Simulation summary

[DFT-LDA] a (100) superlattice of rutile TiO2 and SnO2, 1 and 1 cation planes in turn, stress-free, space group Cmm2, the ideal rutile cell's axes (remark: not checked against measurements; undoped rutile TiO2 comes out much too soft): mean polar displacement of Ti along a = 0.000 Å, mean polar displacement of Ti along b = 0.000 Å, mean polar displacement of Ti along c = 0.094 Å
[ωB97X-D3(BJ)] IrH(CO)₄ + N₂H₄ → Ir(NH₂NH)(CO)₄ + H₂ (gas-phase protonolysis): Ir-H distance (reacting bond in the first reactant) = 1.62 Å, Ir-H Mayer bond order (reacting bond in the first reactant) = 0.76, Hirshfeld charge on the Ir in the first reactant = -0.02 e, H-N distance (reacting bond in the second reactant) = 1.02 Å, H-N Mayer bond order (reacting bond in the second reactant) = 0.99
[PBE0-D3(BJ)//ωB97X-D3(BJ)] gas-phase reaction CH3CH2OH + SiCl(OSiH3)3 → HCl + Si(OSiH3)3(OCH2CH3), second reactant: a molecular model of a chloride; surface modeled: silica (remark: not checked against measurements): activation enthalpy at 298 K (from separated reactants, singlet path) = 42.0 kJ/mol
[r2SCAN+rVV10//rev-vdW-DF2] Al₃Nb [I4/mmm], (2 1 1) facet, outer planes as cut: Al/Al/Al/Nb at depths of 0.0/0.4/0.8/1.3 Å, axes: 3.8 × 3.8 × 8.6 Å (remark: not checked against measurements): work function = 4.2 eV
[r2SCAN (VASP)] GaP [F4̄3m], interstitial H at the (110) antiphase boundary, boundary laterally shifted from the ideal geometry, q = +1, referenced to the defect's lowest-energy bulk site (remark: not checked against measurements): site energy (4.0 Å from the fault's middle, beside 1 P) = 0.019 eV, site energy (4.8 Å from the fault's middle, beside 1 P) = 0.037 eV, site energy (6.8 Å from the fault's middle, beside 1 P) = 0.055 eV, site energy (7.8 Å from the fault's middle, beside 1 P) = 0.048 eV, site energy (8.7 Å from the fault's middle, beside 1 P) = 0.483 eV
[r2SCAN+rVV10 on rescaled r2SCAN geometries] Ru [P6₃/mmc], one nitrogen atom captured by a single vacancy, vacancies in thermal equilibrium, N₂ partial pressure of 1 bar, neglecting compound formation (remark: not checked against measurements): log10 of the solubility in N atoms per host atom (100 °C) = -49.9, log10 of the solubility in N atoms per host atom (400 °C) = -29.5, log10 of the solubility in N atoms per host atom (800 °C) = -19.9
[PBEsol on HSE06 geometries] Si, pair made of a B substitutional and the Co interstitial, charge 0, spin 1, about C3v symmetry, nucleus: Si with 1 B at 2.09 Å and 3 Si at 2.39 Å, 4.26 Å from the atom with the most spin (remark: the isotropic part lacks core polarization): isotropic ²⁹Si hyperfine coupling a = 3.57 MHz, axial ²⁹Si hyperfine coupling b (A∥ = a + 2b) = -0.22 MHz
[r2SCAN + harmonic transition-state theory] a regular As-As bond near the interface of Al2O3 on As-terminated In0.5Ga0.5As(001), 1.2 Å into the In0.5Ga0.5As from interface 1, the upper As-terminated (001) face of In0.5Ga0.5As against Al2O3, total charge +1, reaction: among the atoms of As-H-As, a step that breaks As-As and As-H and forms As-As, O-H and Al-O (remark: one path at one site in one model; a more direct path may be much lower; more than one step, with one saddle converged; the products have a lower arrangement; only H's modes are counted; no tunnelling; not checked against measurements): kinetic isotope effect on the reverse rate, hydrogen over deuterium (at 125 °C) = 4.4, kinetic isotope effect on the reverse rate, hydrogen over deuterium (at 400 °C) = 2.5
[harmonic transition-state theory on r2SCAN+rVV10//rev-vdW-DF2] elementary step PF₂* + * → PF* + F* on Mo(110) (remark: the same calculation in rev-vdW-DF2 missed its lab check on barriers): log10 of the forward rate constant in s⁻¹ (200 °C) = 12.1, log10 of the forward rate constant in s⁻¹ (300 °C) = 12.1, log10 of the forward rate constant in s⁻¹ (400 °C) = 12.2, log10 of the backward rate constant in s⁻¹ (300 °C, per site at unit coverages) = -0.4
[HSE06 hybrid DFT] beta-N₄Si₃ [P6₃/m], pair made of a substitutional B impurity at the Si site and a N vacancy, charge -1, spin 1/2, on the N site with 3 Si at a mean 1.73 Å, about Cs symmetry, nucleus: N with 3 Si at 1.73 to 1.74 Å, 4.49 Å from the atom with the most spin, mean of 2 alike (remark: this charge is never the stable one): principal ¹⁴N hyperfine value (smallest in size) = 2.81 MHz, principal ¹⁴N hyperfine value (middle in size) = 2.83 MHz, principal ¹⁴N hyperfine value (largest in size) = 3.38 MHz, core-polarization part of the isotropic ¹⁴N hyperfine coupling = -0.10 MHz
[RPBE] Au ad-cluster of 6 atoms on Pt(111), lowest-lying isomer found, unreacted with the support (remark: the same calculation in r2SCAN+rVV10 missed its lab check; a larger cell may hold a lower, longer shape): binding energy per atom against isolated adatoms (positive if bound) = 0.14 eV, energy to detach one atom as an isolated adatom = 0.26 eV, energy per atom relative to the bulk metal = 0.00 eV, binding energy per atom against free atoms (positive if bound) = 2.45 eV, energy to split into adsorbed clusters of 4 and 2 atoms = 0.43 eV, energy to split into adsorbed clusters of 3 and 3 atoms = 0.47 eV
[r2SCAN-D4//ωB97X-D3(BJ)] the gas-phase dissociative electron attachment e⁻ + Co(NMe2)2 → Co(NMe2) + NMe2⁻ (remark: not checked against measurements; a ground state's spin is unsure): thermochemical threshold energy at 0 K = 2.50 eV
[LC-ωPBE-D3(BJ)/SMD//B3LYP-D4] aqueous reaction H2O2 + H15FOSi10 (SMILES O[Si]1(F)[SiH]2[SiH2][SiH]3[SiH2][SiH]([SiH2]2)[SiH2][SiH]1[SiH2]3) → H2O + H15FO2Si10 (SMILES O[Si]1(F)O[SiH]2[SiH2][SiH]3[SiH2][SiH]([SiH2]2)[SiH2][SiH]1[SiH2]3), non-ionized species at 1 mol·L⁻¹ in pure water, solvent not modeled explicitly (remark: checked against only a few measurements): Gibbs energy of reaction at 25 °C = -505.8 kJ/mol
[r2SCAN+rVV10] one Sn atom on free-standing pristine monolayer 1H-MoSe2, where it lands: Bader charge of Sn = 0.25 e, Hirshfeld moment of Sn = 1.36 μB, net spin moment = 2 μB, shortest Sn-Se distance = 2.65 Å
[ωB97M-V//ωB97X-D3(BJ)] gaseous Zr(OMe)3(SMe), name: (methanethiolato)trimethoxozirconium (remark: not checked against measurements): vertical ionization energy = 8.40 eV, adiabatic ionization energy = 7.90 eV
[B3LYP-D4/C-PCM with no outer waters] aqueous [VOF5]³⁻, octahedral, doublet: highest harmonic wavenumber = 896 cm-1